Simulation summary

1. BaScPt2Zn (space group I-4m2): HISS density of states within about 0.2 eV of the Fermi level 0.463 states/eV per atom
2. LiOsF6 (space group R-3): RPA@r2SCAN energy of formation -2.1 eV/atom